Calculated properties

formula  symmetry  system  theory  energy of formation [eV/atom]
Ge1.5Si1.5N4  P63/m  random alloy  r2SCAN  -0.71
Cu₂Cd₀.₅Mn₀.₅GeS₄  Pmn2₁, No. 31  chemically disordered alloy  r2SCAN  -0.56
AgTa₂F₁₂  P1̄, No. 2  -  r2SCAN+rVV10  -3.07
AlSb0.964N0.036  F-43m  random alloy  r2SCAN+rVV10  -0.24
Ni₁.₅Co₁.₅V₂O₈  Cmce, No. 64  chemically disordered alloy  r2SCAN+U  -1.91
Ca₂Ga₀.₇₁₄Al₁.₂₈₆O₅  Ima2, No. 46  chemically disordered alloy  r2SCAN  -3.06
delafossite AgAlO2  R-3m  -  r2SCAN  -2.18
Sc3Se4  C2/m  -  r2SCAN  -1.97
Si0.5Ge0.5  Fd-3m  random alloy  r2SCAN  0.01
Al₁₇O₂₁N₃  P1, No. 1  -  r2SCAN  -3.01
CuAu-I InAlAs₂  -  -  r2SCAN+rVV10  -0.47
Sr₂TbAlSe₅  Cmc2₁, No. 36  -  r2SCAN+rVV10  -1.98